gadolinium-doped ZrO2 in the polar Pca2_1 phase, Gd on 6.25% of cation sites with compensating V_O on 1.56% of O sites, (001) film at -2% biaxial strain, one quasi-random Zr30Gd2O63 cell, uniform polarization reversal with the polar and spacer layers swapping roles by r2SCAN+rVV10 (remark: 4f levels left out) => volume per cation site (at the transition state) 33.43 Å³, theoretical band gap (at the transition state) 4.28 eV
polar orthorhombic (Pca21) ZrO2 with La on 6.25% of the cation sites and compensating vacancies on 1.56% of the O sites, stress-free, one quasi-random Zr30La2O63 cell, lowest unconstrained path found for polarization reversal in 32 formula units by r2SCAN+rVV10 => volume per cation site (at the transition state) 34.67 Å³, theoretical band gap (at the transition state) 4.06 eV
wurtzite AlN with Gd on 16.7% of the cation sites, (0001) film at -1% biaxial strain, one quasi-random Al40Gd8N48 cell, lowest unconstrained path found for polarization reversal in 48 formula units by r2SCAN+rVV10 (remark: 4f levels left out) => volume per cation site (at the transition state) 23.20 Å³, c/a ratio (at the transition state) 1.642, theoretical band gap (at the transition state) 3.31 eV
GaN (wurtzite), Er content 8.33% of cation sites, stress-free, one quasi-random Ga44Er4N48 cell by r2SCAN+rVV10 => volume per cation site 23.50 Å³, c/a ratio 1.614, mean internal parameter u 0.3791
zinc blende GaN with Zr on 18.8% of the cation sites and compensating vacancies on 6.25% of the cation sites, stress-free, one quasi-random Ga36Zr9N48 cell by r2SCAN+rVV10 => volume per cation site 23.70 Å³
Mg-Ta co-doped wurtzite AlN with 8.33% Mg and 4.17% Ta on the cation sites, stress-free, one quasi-random Al42Mg4Ta2N48 cell, uniform polarization reversal through the layered hexagonal structure by r2SCAN+rVV10 => volume per cation site (at the transition state) 20.23 Å³, c/a ratio (at the transition state) 1.307, theoretical band gap (at the transition state) 2.08 eV
barium-doped HfO2 in the polar Pca2_1 phase, Ba on 3.12% of cation sites with compensating V_O on 1.56% of O sites, (001) film at -3% biaxial strain, one quasi-random Hf31BaO63 cell by r2SCAN+rVV10 => volume per cation site 32.09 Å³, mean polar displacement of the anions from their fluorite sites 0.313 Å, mean in-plane stress (positive if tensile) -15.1 GPa
GaN (wurtzite), La content 8.33% of cation sites, (0001) film at -2% biaxial strain, one quasi-random Ga44La4N48 cell, lowest unconstrained path found for polarization reversal in 48 formula units by r2SCAN+rVV10 => volume per cation site (at the transition state) 23.87 Å³, c/a ratio (at the transition state) 1.709, theoretical band gap (at the transition state) 1.89 eV
Al0.75Sc0.25N (wurtzite), Ga content 16.7% of cation sites, (0001) film at +3% biaxial strain, one quasi-random Al28Sc12Ga8N48 cell, lowest unconstrained path found for polarization reversal in 48 formula units by r2SCAN+rVV10 => volume per cation site (at the transition state) 23.31 Å³, c/a ratio (at the transition state) 1.465, theoretical band gap (at the transition state) 2.93 eV
ZrO2 in the tetragonal P42/nmc phase with 3.12% zinc and 3.12% molybdenum substitution on the cation sublattice, stress-free, one quasi-random Zr30ZnMoO64 cell by r2SCAN+rVV10 => volume per cation site 33.58 Å³
anion-doped polar o-ZrO2 with 3.12% of the anion sites occupied by N and 1.56% of the O sites vacant as charge compensation, stress-free, Zr32O61N2 cell, uniform polarization reversal with the polar and spacer layers swapping roles by r2SCAN+rVV10 => volume per cation site (at the transition state) 34.12 Å³, theoretical band gap (at the transition state) 3.47 eV
Si-doped antipolar o-Hf0.5Zr0.5O2 (Pbca) with Si on 3.12% of cation sites and 1.56% of O sites vacant without charge compensation, stress-free, one quasi-random Zr16Hf15SiO63 cell by r2SCAN+rVV10 => volume per cation site 32.98 Å³
monoclinic P21/c HfO2 doped with 6.25% Si on the cation sites, clamped to the polar phase's (001) plane at +1% biaxial strain, in its own lowest orientation, one quasi-random Hf30Si2O64 cell by r2SCAN+rVV10 => volume per cation site 33.89 Å³, mean in-plane stress (positive if tensile) -2.3 GPa
polar orthorhombic Hf0.5Zr0.5O2 (space group 29) with a cation-site Ce fraction of 12.5%, (111) film at 0% biaxial strain, one quasi-random Hf14Zr14Ce4O64 cell by r2SCAN+rVV10 => volume per cation site 34.54 Å³, mean polar displacement of the anions from their fluorite sites 0.265 Å, mean in-plane stress (positive if tensile) 0.4 GPa
ZrO2 with the antipolar Pbca structure, clamped to the polar phase's (001) plane at -3% biaxial strain, in its own lowest orientation by r2SCAN+rVV10 => volume per cation site 33.28 Å³, mean in-plane stress (positive if tensile) -3.3 GPa
calcium-doped HfO2 in the polar Pca2_1 phase, Ca on 3.12% of cation sites with compensating V_O on 1.56% of O sites, (001) film at -1% biaxial strain, one quasi-random Hf31CaO63 cell by r2SCAN+rVV10 => volume per cation site 32.83 Å³, mean polar displacement of the anions from their fluorite sites 0.283 Å, mean in-plane stress (positive if tensile) -4.9 GPa
AlN (wurtzite), Sc content 27.1% of cation sites, (0001) film at 0% biaxial strain, one quasi-random Al35Sc13N48 cell by r2SCAN+rVV10 => volume per cation site 22.60 Å³, c/a ratio 1.551, mean internal parameter u 0.3911, mean in-plane stress (positive if tensile) 0.0 GPa
wurtzite Al0.75Sc0.25N with Ca on 4.17% of the cation sites and Zr on 4.17% of the cation sites, stress-free, one quasi-random Al32Sc12Zr2Ca2N48 cell, lowest unconstrained path found for polarization reversal in 48 formula units by r2SCAN+rVV10 => volume per cation site (at the transition state) 23.41 Å³, c/a ratio (at the transition state) 1.488, theoretical band gap (at the transition state) 2.94 eV
boron-doped HfO2 in the polar Pca2_1 phase, B on 6.25% of cation sites with compensating V_O on 1.56% of O sites, stress-free, one quasi-random Hf30B2O63 cell, uniform polarization reversal with oxygen crossing the cation planes, through Pbcm by r2SCAN+rVV10 => volume per cation site (at the transition state) 32.43 Å³, theoretical band gap (at the transition state) 3.71 eV
yttrium-doped HfO2 in the polar Pca2_1 phase, Y on 6.25% of cation sites with compensating V_O on 1.56% of O sites, (111) film at -1% biaxial strain, one quasi-random Hf30Y2O63 cell by r2SCAN+rVV10 => volume per cation site 33.13 Å³, mean polar displacement of the anions from their fluorite sites 0.278 Å, mean in-plane stress (positive if tensile) -3.8 GPa
wurtzite-structure AlN with an overall cation-site In fraction of 16.7% and the dopants filling adjacent cation layers along c in turn, stress-free, Al40In8N48 cell, uniform polarization reversal through the layered hexagonal structure by r2SCAN+rVV10 => volume per cation site (at the transition state) 21.29 Å³, c/a ratio (at the transition state) 1.281, theoretical band gap (at the transition state) 2.88 eV
polar orthorhombic (Pca21) ZrO2 with Al on 6.25% of the cation sites and compensating vacancies on 1.56% of the O sites, (001) film at +2% biaxial strain, one quasi-random Zr30Al2O63 cell, uniform polarization reversal with oxygen crossing the cation planes, through Pbcm by r2SCAN+rVV10 (remark: the polar phase is strongly distorted) => volume per cation site (at the transition state) 33.77 Å³, theoretical band gap (at the transition state) 3.50 eV
titanium-doped Hf0.5Zr0.5O2, antipolar orthorhombic phase (Pbca), dopant concentration 6.25% of cation sites, clamped to the polar phase's (001) plane at -2% biaxial strain, in its own lowest orientation, one quasi-random Hf15Zr15Ti2O64 cell by r2SCAN+rVV10 => volume per cation site 33.01 Å³, mean in-plane stress (positive if tensile) 0.9 GPa
polar orthorhombic (Pca2_1) Hf0.5Zr0.5O2, Al on 6.25% of cation sites, Ge on 3.12% of cation sites, compensating O vacancies on 1.56% of O sites, stress-free, one quasi-random Zr15Hf14Al2GeO63 cell by r2SCAN+rVV10 => volume per cation site 33.13 Å³, mean polar displacement of the anions from their fluorite sites 0.211 Å